DFT results

[r²SCAN] Ni3Si (Pm-3m, cubic), Cd interstitial (remark: not checked against measurements; it pushes an atom of Ni off its site): solution energy of Cd relative to bulk Cd = 5.40 eV